Simulation summary

A neutral Si vacancy (site 2 of 3) in Ge3Si3C2 (Pmm2) (32-atom cell, from the pure elements) was studied in TM (remark: doubtful: it includes the strain energy of another functional's geometry), where its E_form equals 0.36 eV.

Within r²SCAN, Ir_Sn× in TiMnIrSn (No. 216) (32-atom supercell, referenced to the pure elements) (remark: doubtful: the cells may be in different spin or electronic states, so their differences needn't come from the stated change) is found to have an E_form of 0.10 eV.

O_i× in RbNaSe (No. 129) (24-atom supercell, referenced to the pure elements) was studied in MACE-MPA-0 (machine-learned potential), where its E_form equals -1.17 eV.

A neutral Cu-on-Mg antisite in MgPtCu4 (F-43m) (24-atom cell, from the pure elements) was studied in r2SCAN+SOC, where its E_form equals 1.44 eV.